DFT results

Calculations on cubic In4Fe (space group Im-3m, cubic) with MS-B86bl yield a spin polarization P close to the Fermi level of 45.49 % and a maximum local spin moment of 2.150 μ_B.
Calculations on orthorhombic Au5Co (space group Cmmm, orthorhombic) with PBEsol (remark: not the ground state) yield a spin polarization P close to the Fermi level of -67.17 %, a maximum local spin moment of 1.743 μ_B, a MCA energy (positive for easy-axis anisotropy) of -0.057 meV per atom, a MCA energy density (+ easy axis, − easy plane) of -0.571 MJ/m³ and an element-resolved orbital moment for the most magnetic element of 0.085 μ_B.
Calculations on cubic VCaO3 (space group Pm-3m, cubic) (at the lattice parameters of SrVO3) with WC (remark: doubtful: the k-mesh, or the interpolation on it, may be too coarse) yield a spin polarization P close to the Fermi level of 13.75 % and a maximum local spin moment of 0.271 μ_B.
Calculations on tetragonal Au3Li2Er (space group P4/mmm, tetragonal) with LDA (remark: not the ground state) yield a spin polarization P close to the Fermi level of -89.75 % and a maximum local spin moment of 2.389 μ_B.
With HISS, we obtain for BaEuAg2Cu2Ge4 (space group C222) (+2% uniaxial strain along [001], other dimensions held) a spin polarization P close to the Fermi level of -0.16 % and a maximum local spin moment of 6.972 μ_B.
With GAM, we obtain for orthorhombic Pd2Ag6Ru (space group Immm, orthorhombic) (at the lattice parameters of RuPd2Pt6) a spin polarization P close to the Fermi level of -59.88 %.
Calculations on trigonal VPtHfS6 (space group P312, trigonal) with v2-sregTM yield a spin polarization P close to the Fermi level of 90.00 % and a maximum local spin moment of 1.119 μ_B.
With r2SCAN, we obtain for rhombohedral GaNiMg2O6 (space group R3, rhombohedral) (at the lattice parameters of Mg2PtGaO6) a spin polarization P close to the Fermi level of -98.07 % and a maximum local spin moment of 0.194 μ_B.
Calculations on tetragonal Al2Co3Fe (space group P4/mmm, tetragonal) (uniaxial [001] strain of +0.5%) with MGGAC (remark: doubtful) yield a spin polarization P close to the Fermi level of 32.38 %.
With LDA, we obtain for cubic Cr2CuS4 (space group Fd-3m, cubic) (initial structure: I41/amd) (remark: doubtful: differences from other cells or methods may come from unequal k-meshes, smearings or other settings) a spin polarization P close to the Fermi level of 74.57 %.
With LDA, we obtain for tetragonal IrFe3Hf4 (space group P4/mmm, tetragonal) (remark: doubtful) a spin polarization P close to the Fermi level of 33.67 %.
With r2SCAN, we obtain for trigonal Al3Ni2Ru4Ti3 (space group P-3m1, trigonal) a spin polarization P close to the Fermi level of 18.78 % and a maximum local spin moment of 0.412 μ_B.
With PBEsol, we obtain for hexagonal Cu4SmLaMg2 (space group P-6m2, hexagonal) a spin polarization P close to the Fermi level of 65.22 % and a maximum local spin moment of 5.508 μ_B.
With optB88-vdW, we obtain for cubic FeAc2NaSe6 (space group Fm-3m, cubic) (remark: doubtful) a spin polarization P close to the Fermi level of -48.85 %.
Calculations on Ni2Cu4Al (space group R3m) (-2.4% biaxial strain in the (0001) plane, other dimensions held) with HSE03 (remark: doubtful) yield a spin polarization P close to the Fermi level of -14.24 % and a maximum local spin moment of 1.045 μ_B.
With PBEsol, we obtain for tetragonal Al3Ti5 (space group I4/mcm, tetragonal) (at the lattice parameters of Zr5Al3) a spin polarization P close to the Fermi level of -4.77 % and a maximum local spin moment of 0.492 μ_B.